Computed values

## ilmenite-type ZnSnO3(0001) surface, 4.7 Å thick film
DFT-PBEsol results
conduction band minimum below the vacuum level: 4.2 eV

## PbZnS2 (space group R3m)
DFT-r2SCAN results
direction-averaged hole mass m_h (harmonic mean): 0.684 m₀

## Be3HgS2Se2(11-20) surface (space group R3m), 3.6 Å thick film
DFT-PBEsol results
IP: 6.2 eV

## LaPt5 (space group P6/mmm)
DFT-PBE results
formation energy per atom: -0.7 eV atom⁻¹

## ordered Hf0.5Zr0.5C(11-20) surface (space group P-6m2), 5.0 Å thick film
PW91 results
remark: doubtful
electronic DOS in a window of about ±0.2 eV centered on the Fermi energy: 0.536 states/eV per atom

## WRu3O8 (space group Pmmm), neutral oxygen vacancy (site 2 of 4), 24-atom supercell
optB86b-vdW results
remark: doubtful: the cells may differ in a second way, such as a distortion that only some of them made, so their differences needn't come from the stated change
electronic DOS in a window of about ±0.4 eV centered on the Fermi energy: 0.744 states/eV per atom

## Mn3FeRu2As3 (space group Amm2)
DFT-PBE results
mean Ru–neighbor distance (4 nearest neighbors): 2.449 Å

## SnGeSiN4 (space group Pm), Al substituting for Sn (site 1 of 2), 1 in 4
DFT-r2SCAN results
largest local magnetic moment (spin contribution): 0.182 μB

## rutile SnO2 (space group P42/mnm)
r²SCAN+D3(BJ) results
formation energy per atom: -1.9 eV atom⁻¹
experiment: formation enthalpy -580.7 kJ/mol, or -2.006 eV/atom (tetragonal, 298 K)

## Na3Cl2I (space group P-3m1)
DFT-PBE results
static dielectric constant κ: 7

## Li2VO2F, thin (100)-oriented layer, film thickness ~9 Å, plane indexed on the ordered lattice, Mn replacing the outermost V atoms
DFT (LDA) results
E_vac − E_F: 4.4 eV

## InSb3Te6 (space group Cm)
PBE+D3(BJ) results
remark: doubtful
electronic DOS in a window of about ±0.2 eV centered on the Fermi energy: 0.099 states/eV per atom